When monoclinic Rb$_{2}$CaHfSe$_{4}$ (space group C2/m) (+3.6% uniaxial deformation along [100]) is calculated with HSE06@PBE, the theoretical smallest valence-to-conduction band gap at the same k-point is 1.916 eV. We ran DFT (r2SCAN) on γ-silicon nitride (space group Fd-3m) and found that its theoretical smallest valence-to-conduction band gap at the same k-point is 4.048 eV. As measured, it has a band gap of 4.8 eV (c (cubic)).